| crystal | space group | system | functional | result |
|---|---|---|---|---|
| LaZn3N3 | P6_3/mmc, No. 194 | - | mBEEF | calculated widest band gap in the vicinity of the Fermi level 1.148 eV; calculated gap between the highest occupied and lowest unoccupied levels 1.148 eV |
| KCrS2O8 | P-3, No. 147 | F_O center (4-fold site), substituted fraction x = 1/24 | evGW0@r²SCAN | calculated widest band gap in the vicinity of the Fermi level 3.434 eV |